First-principles data

r2SCAN+U shifted to the HSE06 gap run on Li₂VOF₄ (space group Cc) finished: direct optical absorption onset E_onset at 1 μm⁻¹ = 4.02 eV, calculated absorption onset relative to the band gap = 0.30 eV, direct optical absorption onset E_onset at 10 μm⁻¹ = 6.35 eV, direct-transition absorption coefficient α(589 nm) = 0.00 per μm, limiting efficiency of a 0.5-micrometre-thick solar cell based on the direct absorption spectrum = 0.2 %
r2SCAN shifted to the HSE06 gap run on Sr2Ti6O11N2 (space group Cm) finished: direct optical absorption onset E_onset at 1 μm⁻¹ = 3.79 eV, calculated absorption onset relative to the band gap = 0.62 eV, direct optical absorption onset E_onset at 10 μm⁻¹ = 3.92 eV, direct-transition absorption coefficient α(589 nm) = 0.00 per μm, limiting efficiency of a 0.5-micrometre-thick solar cell based on the direct absorption spectrum = 0.5 %
r2SCAN+rVV10 shifted to the HSE06 gap run on Rb₂SrBe₂H₈ (space group R3̄m) finished: direct optical absorption onset E_onset at 1 μm⁻¹ = 5.66 eV, calculated absorption onset relative to the band gap = 0.26 eV, direct optical absorption onset E_onset at 10 μm⁻¹ = 5.69 eV, direct-transition absorption coefficient α(589 nm) = 0.00 per μm, limiting efficiency of a 0.5-micrometre-thick solar cell based on the direct absorption spectrum = 0.0 %
r2SCAN+rVV10 shifted to the HSE06 gap run on TlCdAsCl₆ (space group P312) finished: direct optical absorption onset E_onset at 1 μm⁻¹ = 3.94 eV, calculated absorption onset relative to the band gap = 0.30 eV, direct optical absorption onset E_onset at 10 μm⁻¹ = 4.08 eV, direct-transition absorption coefficient α(589 nm) = 0.00 per μm, limiting efficiency of a 0.5-micrometre-thick solar cell based on the direct absorption spectrum = 0.0 %
r2SCAN shifted to the HSE06 gap run on KNaSnF₆ (space group P312) finished: direct optical absorption onset E_onset at 1 μm⁻¹ = 8.26 eV, calculated absorption onset relative to the band gap = 0.31 eV, direct optical absorption onset E_onset at 10 μm⁻¹ = 8.58 eV, direct-transition absorption coefficient α(589 nm) = 0.00 per μm, limiting efficiency of a 0.5-micrometre-thick solar cell based on the direct absorption spectrum = 0.0 %
r2SCAN+rVV10 shifted to the HSE06 gap run on C₁₅H₁₆O₅ (space group P1̄) finished: direct optical absorption onset E_onset at 1 μm⁻¹ = 3.51 eV, calculated absorption onset relative to the band gap = 0.03 eV, direct optical absorption onset E_onset at 10 μm⁻¹ = 3.53 eV, direct-transition absorption coefficient α(589 nm) = 0.00 per μm, limiting efficiency of a 0.5-micrometre-thick solar cell based on the direct absorption spectrum = 1.0 %
r2SCAN+rVV10 shifted to the HSE06 gap run on C₁₀H₈CdClN₃O₂ (space group P1̄) finished: direct optical absorption onset E_onset at 1 μm⁻¹ = 3.98 eV, calculated absorption onset relative to the band gap = 0.18 eV, direct optical absorption onset E_onset at 10 μm⁻¹ = 3.99 eV, direct-transition absorption coefficient α(589 nm) = 0.00 per μm, limiting efficiency of a 0.5-micrometre-thick solar cell based on the direct absorption spectrum = 0.0 %
r2SCAN shifted to the HSE06 gap run on RbLi₆OsO₆ (space group R3̄m) finished: direct optical absorption onset E_onset at 1 μm⁻¹ = 3.26 eV, calculated absorption onset relative to the band gap = 0.03 eV, direct optical absorption onset E_onset at 10 μm⁻¹ = 3.30 eV, direct-transition absorption coefficient α(589 nm) = 0.00 per μm, limiting efficiency of a 0.5-micrometre-thick solar cell based on the direct absorption spectrum = 1.3 %
r2SCAN shifted to the HSE06 gap run on Rb₂W₂O₇ (space group Pbam) finished: direct optical absorption onset E_onset at 1 μm⁻¹ = 4.22 eV, calculated absorption onset relative to the band gap = 0.88 eV, direct optical absorption onset E_onset at 10 μm⁻¹ = 4.33 eV, direct-transition absorption coefficient α(589 nm) = 0.00 per μm, limiting efficiency of a 0.5-micrometre-thick solar cell based on the direct absorption spectrum = 0.0 %
r2SCAN shifted to the HSE06 gap run on Ca₂InGaO₅ (space group Cmc2₁) finished: direct optical absorption onset E_onset at 1 μm⁻¹ = 4.29 eV, calculated absorption onset relative to the band gap = 0.21 eV, direct optical absorption onset E_onset at 10 μm⁻¹ = 5.14 eV, direct-transition absorption coefficient α(589 nm) = 0.00 per μm, limiting efficiency of a 0.5-micrometre-thick solar cell based on the direct absorption spectrum = 0.0 %
r2SCAN shifted to the HSE06 gap run on ZnInAlS₄ (space group I4̄) finished: direct optical absorption onset E_onset at 1 μm⁻¹ = 3.23 eV, calculated absorption onset relative to the band gap = 0.05 eV, direct optical absorption onset E_onset at 10 μm⁻¹ = 4.16 eV, direct-transition absorption coefficient α(589 nm) = 0.00 per μm, limiting efficiency of a 0.5-micrometre-thick solar cell based on the direct absorption spectrum = 2.6 %
r2SCAN+rVV10 shifted to the HSE06 gap run on GdSeBr (space group Pmmn) finished: direct optical absorption onset E_onset at 1 μm⁻¹ = 3.36 eV, calculated absorption onset relative to the band gap = 0.09 eV, direct optical absorption onset E_onset at 10 μm⁻¹ = 3.58 eV, direct-transition absorption coefficient α(589 nm) = 0.00 per μm, limiting efficiency of a 0.5-micrometre-thick solar cell based on the direct absorption spectrum = 1.9 %